[r²SCAN] ZnNiC₄N₄ (102) (P4₂/mcm), N (out of CN) termination above C (out of CN) and CN: empty surface states below conduction bottom = 0.17 eV, tensile surface stress averaged over directions = 0.3 N/m
[r²SCAN+rVV10] MgCdTe2 (Amm2), (010) surface, ending in half a plane of CdTe over MgTe: empty surface states below conduction bottom = 0.11 eV, tensile surface stress averaged over directions = 0.1 N/m
[r²SCAN] Ca₂NF (100) (Fd-3m), Ca termination above NF: empty surface states below conduction bottom = 0.57 eV, tensile surface stress averaged over directions = 1.1 N/m
[r²SCAN] PdP₂ (110) (C2/c), a half-occupied layer of Pd termination above P: empty surface states below conduction bottom = 0.18 eV, tensile surface stress averaged over directions = 2.2 N/m
[r²SCAN] MnBiS₂Cl (101) (Pnma), Cl termination above S: empty surface states below conduction bottom = 0.30 eV, tensile surface stress averaged over directions = 0.4 N/m
[r²SCAN+U] WMn₃O₆ (11-20) (R-3), a half-occupied layer of Mn termination above 2 O: empty surface states below conduction bottom = 0.11 eV, tensile surface stress averaged over directions = 0.1 N/m
[r²SCAN] ScBa₂O₃F (100) (I4mm), ScBa2O3F termination above ScBa2O3F: empty surface states below conduction bottom = 0.70 eV, tensile surface stress averaged over directions = 0.9 N/m
[r²SCAN+rVV10] MoSbOF₉ (10-1) (P2₁/c), O termination above F, F (out of SbF₂), Mo, 2 F, F, F, F, F, O, SbF (out of SbF₂), F, SbF₂ and Mo: empty surface states below conduction bottom = 0.49 eV, tensile surface stress averaged over directions = 0.0 N/m
[r²SCAN] Be₈Na₆O₁₁ (100) (P-1), 2 Be termination above Be: empty surface states below conduction bottom = 0.42 eV, tensile surface stress averaged over directions = -0.7 N/m
[r²SCAN+U] double perovskite WNiCa₂O₆ (001), a half-occupied layer of Ca₂O₂ termination above 2 O: empty surface states below conduction bottom = 0.52 eV, tensile surface stress averaged over directions = 0.9 N/m
[r²SCAN+rVV10] C6H8KN5O2 (C2/c), (10-1) surface, ending in half a plane of K over 2 H: empty surface states below conduction bottom = 0.26 eV, tensile surface stress averaged over directions = 0.0 N/m
[r²SCAN+U] CoFeO(PO4) (Pnma), (010) surface, ending in half a plane of Co over O: empty surface states below conduction bottom = 0.16 eV, tensile surface stress averaged over directions = 0.9 N/m